| compound | symmetry | system | method | remark | mean electron effective mass [m_e] | observed |
|---|---|---|---|---|---|---|
| SiC | P-6m2 | -2% uniaxial strain along [1-100] | r2SCAN+rVV10 | - | 0.42 | unstrained SiC (6H, P63mc): electron mass = 0.69 m_e |
| indium aluminum cadmium oxide (InAlCdO4) | R3m | - | DFT-PBEsol | - | 0.22 | - |
| ordered ZnS0.5Se0.5 | P3m1 | - | DFT-PBEsol | - | 0.14 | - |
| vacancy-ordered double perovskite PbCs2Cl6 | - | +2.25% uniaxial strain along [111], other dimensions held | PBE+D3(BJ) | - | 0.67 | - |
| kesterite ZnAg2SiSe4 | - | +2% uniaxial strain along [100], other dimensions held | DFT-PBE | - | 0.09 | - |
| ordered Zr0.5Hf0.5O2 | Cmmm | - | DFT-PBE | doubtful | 0.89 | - |
| Zn3SSeTe | P3m1 | - | DFT (LDA) | - | 0.10 | - |
| ordered In0.8Ga0.2P | Imm2 | -1.2% uniaxial strain along [001] | DFT (LDA) | - | 0.05 | - |
| ordered W0.5Mo0.5Se2 | - | two-dimensional crystal, +1% biaxial strain in its plane | SCAN | - | 0.39 | - |
| Sb2Ge3O9 | - | two-dimensional crystal, +1.5% uniaxial strain in its plane, at right angles to a shortest lattice vector | LAK | doubtful | 6.18 | - |
| wurtzite CdS | - | +1.2% biaxial strain in the (11-20) plane | rSCAN | - | 0.14 | unstrained CdS (P63mc): electron mass = 0.2 m_e (0 K) |
| HfZn2SiO6 | R3 | at 4 GPa | rev-vdW-DF2 | - | 0.37 | - |
| Li2HOI | Pnma | - | DFT-PBE | - | 0.41 | - |
| cesium rhodium copper carbide (Cs4RhCuC4) | P-3m1 | +1.5% biaxial strain in the (11-20) plane | vdW-DF | doubtful | 0.55 | - |
| Mg3Sr2As2O2 | I4/mmm | - | DFT-PBEsol | - | 0.29 | - |
| hexagonal Rb3Sb | P63/mmc | - | DFT-r2SCAN | - | 0.15 | - |